Computed values

formula	space group	functional	result	experimental value
Cu3Ga2Al9O18	P-1, no. 2	r²SCAN	calculated density 4.55 g/cm^3; formation energy with respect to competing phases 47 meV atom⁻¹; atomisation energy per atom 5.83 eV atom⁻¹	-
NaCaSbO4	Pbcn, no. 60	r²SCAN	calculated density 4.33 g/cm^3; formation energy with respect to competing phases 23 meV atom⁻¹; atomisation energy per atom 4.66 eV atom⁻¹	-
V2W2O11	P-1, no. 2	r²SCAN+D4	calculated density 5.28 g/cm^3; formation energy with respect to competing phases 40 meV atom⁻¹	-
NaAlGeO4	I-4, no. 82	r²SCAN	calculated density 3.16 g/cm^3; formation energy with respect to competing phases 23 meV atom⁻¹; atomisation energy per atom 5.24 eV atom⁻¹	-
B11C12N9	Fmm2, no. 42	r²SCAN	calculated density 2.13 g/cm^3; formation energy with respect to competing phases 50 meV atom⁻¹; atomisation energy per atom 7.07 eV atom⁻¹	-
As2Se3	P21212, no. 18	r²SCAN+D4	calculated density 4.47 g/cm^3; formation energy with respect to competing phases 32 meV atom⁻¹	As2Se3 (monoclinic, P21/c): density 4.85 g/cm³ (single crystal, 293 K)
UNTe	P4/nmm, no. 129	r²SCAN	calculated density 9.60 g/cm^3; formation energy with respect to competing phases -54 meV atom⁻¹; atomisation energy per atom 5.62 eV atom⁻¹; Fermi-level density of states 0.55 per eV per atom	density 10.24 g/cm³ (PbFCl type, measured directly, not X-ray density, direct density measurement)
Ti2MoReRh2C3	R3m, no. 160	r²SCAN	calculated density 9.87 g/cm^3; formation energy with respect to competing phases 92 meV atom⁻¹; atomisation energy per atom 6.74 eV atom⁻¹; Fermi-level density of states 0.45 per eV per atom	-